Calculated properties

Sb3 Sc4 Se1 (Pmm2, no. 25), neutral Sc on the Sb site (ScSb) (site 1 of 3), 32-atom cell, from the pure elements / DFT-LDA (remark: doubtful: it includes the strain energy of another functional's geometry) / E_form: 3.8 eV
Cr4 Mo1 (I4/m, no. 87), (100) face, 6.5 Å film / DFT-LDA / DOS near EF (about ±0.2 eV): 1.305 states/eV per atom
ilmenite-type zinc tin trioxide, Co-on-Zn substitution (CoZn), 1 in 8 / TM / total spin magnetic moment of the cell: 3 μ_B / highest spin magnetic moment among all atomic sites: 2.643 μ_B
Zr3Ir2NiZn2Ga (Cm), neutral Ni-on-Zn antisite, 27-atom cell, from the pure elements / OFR2 (remark: doubtful: it includes the strain energy of another functional's geometry) / E_form: 0.6 eV